Calculated properties

Formula; Symmetry; Method; Result
barium titanium niobium oxide Ba₈Ti₃Nb₄O₂₄; P3m1; r²SCAN; "per-atom electron population of the occupied O(2p) states 5.0; occupied O 2p band center relative to the valence band maximum -2.04 eV"
Sc2W3O12; P2/c; r²SCAN; "per-atom electron population of the occupied Sc(3d) states 1.1; occupied Sc 3d band center relative to the valence band maximum -2.89 eV; per-atom electron population of the occupied W(5d) states 3.0; occupied W 5d band center relative to the valence band maximum -4.00 eV; per-atom electron population of the occupied O(2p) states 4.8; occupied O 2p band center relative to the valence band maximum -2.28 eV"
rubidium lithium lutetium fluoride Rb₂LiLuF₆; Fm3̄m; r²SCAN; "per-atom electron population of the occupied F(2p) states 5.7; occupied F 2p band center relative to the valence band maximum -1.85 eV"
FeBiLaCaO₆; Pc; r²SCAN+U; "per-atom electron population of the occupied Bi(6p) states 1.2; barycentre of the filled part of the Bi 6p band referenced to the Fermi energy -5.10 eV; per-atom electron population of the occupied Fe(3d) states 5.7; barycentre of the filled part of the Fe 3d band referenced to the Fermi energy -6.46 eV; per-atom electron population of the occupied O(2p) states 5.0; barycentre of the filled part of the O 2p band referenced to the Fermi energy -3.29 eV"
hafnium titanium nitride HfTi₃N₂; P3̄m1; r²SCAN; "per-atom electron population of the occupied Hf(5d) states 2.8; barycentre of the filled part of the Hf 5d band referenced to the Fermi energy -2.25 eV; per-atom electron population of the occupied Ti(3d) states 2.7; barycentre of the filled part of the Ti 3d band referenced to the Fermi energy -1.90 eV; per-atom electron population of the occupied N(2p) states 4.1; barycentre of the filled part of the N 2p band referenced to the Fermi energy -5.24 eV"
Ca-Pd-Au compound Ca₅Pd₂Au; I4/mcm; r²SCAN; "per-atom electron population of the occupied Pd(4d) states 9.7; barycentre of the filled part of the Pd 4d band referenced to the Fermi energy -3.01 eV; per-atom electron population of the occupied Au(5d) states 9.9; barycentre of the filled part of the Au 5d band referenced to the Fermi energy -4.56 eV"
LaRuSn; Pnma; r²SCAN; "per-atom electron population of the occupied La(5d) states 2.3; barycentre of the filled part of the La 5d band referenced to the Fermi energy -2.21 eV; per-atom electron population of the occupied La(4f) states 0.3; barycentre of the filled part of the La 4f band referenced to the Fermi energy -1.53 eV; per-atom electron population of the occupied Ru(4d) states 7.5; barycentre of the filled part of the Ru 4d band referenced to the Fermi energy -1.79 eV"
Nb-Pt-Sn compound Nb₂PtSn; P4/mmm; r²SCAN; "per-atom electron population of the occupied Nb(4d) states 4.3; barycentre of the filled part of the Nb 4d band referenced to the Fermi energy -2.31 eV; per-atom electron population of the occupied Pt(5d) states 8.9; barycentre of the filled part of the Pt 5d band referenced to the Fermi energy -3.78 eV; per-atom electron population of the occupied Sn(5s) states 1.2; barycentre of the filled part of the Sn 5s band referenced to the Fermi energy -8.76 eV"
Co₂Mn₃TiP₆O₂₄; P1; r²SCAN+U; "per-atom electron population of the occupied Co(3d) states 7.1; occupied Co 3d band center relative to the valence band maximum -3.14 eV; per-atom electron population of the occupied Mn(3d) states 4.8; occupied Mn 3d band center relative to the valence band maximum -4.16 eV; per-atom electron population of the occupied Ti(3d) states 1.9; occupied Ti 3d band center relative to the valence band maximum -4.92 eV"
Zr-Ti-In compound Zr₂Ti₂In₃; Cmmm; r²SCAN; "per-atom electron population of the occupied Zr(4d) states 3.1; barycentre of the filled part of the Zr 4d band referenced to the Fermi energy -1.63 eV; per-atom electron population of the occupied Ti(3d) states 2.9; barycentre of the filled part of the Ti 3d band referenced to the Fermi energy -1.56 eV; per-atom electron population of the occupied In(5s) states 1.1; barycentre of the filled part of the In 5s band referenced to the Fermi energy -6.33 eV"
La-Ni-Ir-Al compound LaNiIr₂Al₄; R3̄m; r²SCAN; "per-atom electron population of the occupied Ir(5d) states 8.2; barycentre of the filled part of the Ir 5d band referenced to the Fermi energy -3.33 eV; per-atom electron population of the occupied Al(3p) states 2.1; barycentre of the filled part of the Al 3p band referenced to the Fermi energy -4.00 eV"
TcRb₂I₄Br₂; I4/mmm; r²SCAN+rVV10; "per-atom electron population of the occupied Rb(4p) states 6.0; occupied Rb 4p band center relative to the valence band maximum -10.26 eV; per-atom electron population of the occupied Tc(4d) states 5.5; occupied Tc 4d band center relative to the valence band maximum -3.02 eV; per-atom electron population of the occupied I(5p) states 5.4; occupied I 5p band center relative to the valence band maximum -1.72 eV"